| Compound | Symmetry | Theory | Remark | Energy of formation [eV per atom] |
|---|---|---|---|---|
| Au2In2TeSe3 | C2 | DFT (LDA) | doubtful: it includes the strain energy of another functional's geometry | -0.2 |
| ScSbSe | P4/nmm, tetragonal | DFT-HSE06 | - | -1.2 |